Calculated properties

According to r²SCAN+rVV10, one Kr atom in amorphous GeSe2 (at one cell's lowest site, centred 3.33 Å from the nearest atom of the undisturbed glass, closest contact Kr to Se 3.52 Å, at rest) (remark: a learned potential made the glass) has a Bader charge on Kr of -0.03 e, a largest shift in position of a host atom of 0.23 Å and a strain energy stored in the glass of 0.05 eV.
At the r²SCAN+rVV10 level, one Kr atom in amorphous Ga₂O₃ network (at one cell's bottleneck, in a ring of 6 Ga and 6 O atoms, centred 1.96 Å from the nearest atom of the undisturbed glass, closest contact Kr to O 2.52 Å, at the transition state) (remark: a learned potential made the glass; bonds of the glass change; the barrier is only a lower bound for its path; a lower path may be missing) shows a Bader charge on Kr of 0.00 e, a largest shift in position of a host atom of 1.53 Å, a strain energy stored in the glass of 3.14 eV and a residual E_strain (gas removed) of 1.71 eV.